First-principles data

1. IrNiCuAl [F-43m], (110) surface, 8.2 Å film: r²SCAN mean distance to the nearest neighbour 2.484 Å, distance between the film's outermost nuclei 6.559 Å, shortest distance between two atoms 2.456 Å
2. CuAl2Se4 [I-42m], (101) surface, 4.8 Å film: LDA density of states within about 0.2 eV of the Fermi level 0.993 states/eV per atom